ZnPtSc(210) surface (space group Pnma) was studied in PET-MAD, on structures that it relaxed and DFT didn't (remark: on (210), nearest to Pt and Sc), where its E_ads(dissociated CH4, adjacent fragments, MLIP//MLIP) equals -0.03 eV.